Calculations on the (021) surface of NdCuO3 [Pnma] with r²SCAN+U yield a surface energy of 1.30 J/m².
With r²SCAN+D4, we obtain for Ta5SeS [I4mm] a magnetic moment of 0.00 μB per atom.
With optB86b-vdW, we obtain for GaSiS [#166] a magnetic moment of 0.00 μB per atom.
Calculations on Cu7Se4 [#2] with DFT (r2SCAN) yield a volume of 18.5 Å³ per atom.
Calculations on the point defect Li_{Mg} in Mg2ZnTe3 [#58] with r²SCAN+rVV10, against HSE06's band edges yield a defect's acceptor level, above the valence-band top of 0.56 eV and a defect's deepest level, from the nearer band edge of 0.56 eV.
Calculations on NaCaGeTeSe2 [C2/m] with r²SCAN+rVV10 yield a magnetic moment of 0.00 μB per atom.
With DFT (r2SCAN), we obtain for Hf2As [Pnnm] a density of 12.23 g/cm³, an energy above competing phases of -14 meV/atom, a cohesive energy of 6.10 eV/atom and a states at Fermi level of 0.51 per eV per atom.
With DFT (r2SCAN), we obtain for MgZnAl4As4Te2 [#26] a density of 4.10 g/cm³ and a cohesive energy of 3.43 eV/atom.